DFT results

Q: What does DFT-r2SCAN give for Ag5In4 [Immm] (constrained to the Ag5Al4 lattice)?
A: The density of states within about 0.2 eV of the Fermi energy is 0.313 states/eV per atom.

Q: What does DFT-r2SCAN give for Ag2AuPt [R-3m] (uniaxial strain ε = +2.4% along [0001])?
A: The density of states within about 0.2 eV of the Fermi energy is 0.331 states/eV per atom, the mean Fermi velocity ⟨vF⟩ is 10.10 10⁵ m/s and the applied uniaxial stress (σ > 0 for tension) is 3.307 GPa.